Simulation summary

Ba2OHI, (100) film, about 12 Å thick (on the ordered crystal's own axes); WC; E_vac − E_CBM 0.86 eV
rhombohedral Cu4GaTe5(11-20) surface (R3m), 8.3 Å film; optB88-vdW; DOS within ~0.2 eV of EF 0.523 states/eV per atom